First-principles data

Task: estimate the HSE06 result for a neutral missing La atom in LaY2In (#119) (relative to the pure elements, supercell of 36 atoms) (remark: doubtful: it includes the strain energy of another functional's geometry).
Answer: ΔE_f 1.29 eV

Q: What does mTASK give for ordered Ba0.5Sr0.5CaZnN2 (#38)?
A: The m_h* (harmonic average over directions) is 0.714 m_0.

Task: estimate the EAM (force field) result for the (10-10) facet of TiPd7Cu4 (#164) (7.4 Å thick film).
Answer: specific surface energy 1.53 J m-2

Q: What does r2SCAN+rVV10 give for the (100) facet of orthorhombic LuFeO3 (#62) (8.3 Å thick film)?
A: The total magnetic moment per atom is 1.00 μB per atom.